Calculated properties

Compound & Space group & Case & Method & Remark & Result \\
\hline
CHC(CH)CH* → CHCCH* + CH* on hex. MoSi$_2$(10-11) (Si-term.) & - & - & rev-vdW-DF2 & this method missed its lab check; the surface itself rearranges & activation barrier from the adsorbed reactant 1.38 eV \\
clean (0001) facet of Ru & - & reaction C4H10O3P* + H2 → BuPO3H2 + H* at a full inhibitor layer of butylphosphonic acid (bound by BuPO3H2 → PC4H10O3* + ½ H2; 5.7 per nm²), slab cell with a surface area of 1.57 nm² & RPBE//r2SCAN+rVV10 & r2SCAN+rVV10 missed its lab check on layers' densities and losses; includes a rearrangement of the surface & activation barrier (from the adsorbed state) 1.71 eV \\
the reaction SiH3OC(CH3)(CHC(CH3)(O))* → acac* + SiH3* on Rh(111) & - & acac: acetylacetonate & harmonic transition-state theory on RPBE//rev-vdW-DF2 & a lower, chelated state may have been missed; the barrier may be far too high, as the path may not begin at the reactant's lowest pose; it probably has a faster way to split; no saddle was found on the path; a reactant or product has no intact minimum; further bonds break past the saddle; the reactant is unbound in this method, so this means little & log10 of the forward rate constant in s⁻¹ (200 °C) 13.0; log10 of the forward rate constant in s⁻¹ (300 °C) 13.1; log10 of the forward rate constant in s⁻¹ (400 °C) 13.1 \\
the gas-phase dissociation SiS2⁺ → SiS + S⁺ & - & - & ωB97M-V//ωB97X-D3(BJ) & not checked against measurements & dissociation energy at 0 K 3.52 eV \\
uncovered (110) face of tungsten & - & surface W atom (bonded to H and 10 W, and to C of the adsorbate; level with the adsorbate-free surface's top heavy atom) beside intact adsorbed acetylacetone (enol), coverage 0.88 × 10¹⁴ cm⁻² & r2SCAN on r2SCAN+rVV10 geometries & - & Bader charge of W (ground state) 0.08 e; Bader charge of W (with the core hole, counting its charge) -0.50 e \\
the gas-phase dissociative electron attachment e⁻ + CHFBrI → CHBrI + F⁻ & - & - & ωB97M-V//ωB97X-D3(BJ) & not checked against measurements & thermochemical threshold energy at 0 K 1.22 eV \\
TiN(111), with a full layer of NH in the places of the next N & - & etch step *NH + HBr(g) → Br (held as an anion, near the surface but with no covalent bond to it) + *NH-H (HBr splitting its H-Br bond), A = 0.93 nm² per surface cell & r2SCAN+rVV10 & - & zero-point correction to the adsorption energy before reaction 0.03 eV; zero-point correction to the reaction energy (from the separated reactants to the product) 0.15 eV \\
Ni(CH$_2$CHCH$_2$)$_2$ adsorbate on the Ni/Si-terminated NiSi(111) facet & - & - & optB88-vdW//rev-vdW-DF2 & the same calculation in rev-vdW-DF2 missed its lab check & adsorption energy (negative if bound) -3.25 eV; formation energy (against Ni(s), CH4(g) and H2(g)) 4.02 eV \\
the aqueous oxidation of the Ge-H bond of GeH(GeH3)F-H (a cluster model of germanium) by peracetic acid & - & 3 further explicit waters, etchant at 1 mol/L, an alternative to the lowest path found, one-step oxidation & PBE0-D3(BJ)/SMD//B3LYP-D4 & this method missed its lab check; ωB97M-V's barriers for Ge and SiGe are far above those from measured etch rates & Gibbs energy barrier at 25 °C (largest rise from the reactants or any minimum reached first) 105.9 kJ/mol \\
amorphous phase of TiO$_2$ & - & reaction Ti-O + HF → Ti-F + H-O of one molecule with one Ti-O bond, single reaction site picked for a low TS: breaking bond 1.78 Å, first shell of attacked Ti 5 O, first shell of leaving O 2 Ti, angle at leaving atom 131° & rev-vdW-DF2 on r2SCAN+rVV10 geometries & the same calculation in r2SCAN+rVV10 missed its lab check on reaction energies; a learned potential made the glass; other bonds change too; the search is unsure in glasses with a metal; the attacked bond doesn't fully break; the energy may include a settling of the glass & reaction energy (from the free gas and the empty glass, negative if favourable) -0.57 eV \\
single Mo adatom on the Co(0001) surface alloy with 25 at.% Pb in the outermost layer & - & - & RPBE & the added element's arrangement is assumed & distance to the nearest Co atom (at the easiest hop's saddle) 2.11 Å; height above the clean surface's outermost atom (at the easiest hop's saddle) 0.53 Å; Bader charge (at the easiest hop's saddle) 0.28 e; magnitude of its Hirshfeld spin moment (at the easiest hop's saddle) 1.09 μB \\
Cl-Si(100) surface (2×1, 1 Cl on each dimer atom) & - & etch step (*Si)2(*SiCl)Si• + CH3F(g) → (*Si)2(*SiCl)SiF + CH3(g) (the dangling bond taking F from CH3F), 1.18 nm² slab model & r2SCAN+rVV10 & this method missed its lab check on barriers; semilocal DFT tends to lower or remove radicals' barriers & activation barrier (from the adsorbed state) 0.51 eV; transition-state energy (relative to the separated reactants) 0.31 eV; reverse barrier (from the adsorbed products) 1.39 eV; overall barrier (largest rise from any state to a later one, desorption included) 0.51 eV \\
InGaZnO$_4$ (amorphous) & - & O atom (neighbours Zn at 1.88 Å (which has 4 O), Zn at 1.88 Å (3 O), In at 2.05 Å (5 O); 2.49 Å from the defect) at an O vacancy holding one H (charge +1; as H on metal; the missing O was bonded to 1 In, 1 Ga and 1 Zn; nearest metals Ga at 1.7 Å, Zn at 2.1 Å, In at 2.3 Å, Zn at 2.8 Å and Zn at 3.0 Å) & LAK on r2SCAN geometries & such values missed their lab check; a learned potential made the glass & quadrupole coupling C_Q of ¹⁷O 3.55 MHz; field-gradient asymmetry η 0.32 \\
gas-phase dissociative attachment (e + CF$_3$OO → O$_2$⁻ + CF$_3$) & - & parent molecule: trifluoromethylperoxyl radical & r2SCAN-D4//ωB97X-D3(BJ) & not checked against measurements & thermochemical threshold energy at 0 K 1.20 eV \\
NiHf$_5$Sb$_3$ & P6$_3$/mcm & cell and coordinates from the r²SCAN meta-GGA & LAK & - & product ρλ of resistivity and mean free path (constant mean free path, along a) 32.0 ×10⁻¹⁶ Ω m²; product ρλ of resistivity and mean free path (constant mean free path, along c) 10.4 ×10⁻¹⁶ Ω m²; product ρλ of resistivity and mean free path (constant mean free path, from the conductivity's mean over directions) 18.9 ×10⁻¹⁶ Ω m² \\
BN & F-43m & Sb on B's site, charge +2, no free-carrier scattering & PBEsol (partly with r2SCAN force constants) + T-matrix and Boltzmann transport & the same calculation in r2SCAN missed its lab check on dopants that give free carriers; the defect's scattering is probably a little low; from a small supercell, whose images affect the defect strongly & threshold defect concentration (lowering the lattice thermal conductivity at 300 K by 10%) 2.3e+18 cm⁻³; threshold defect concentration (lowering the lattice thermal conductivity at 300 K by 50%) 4.6e+19 cm⁻³ \\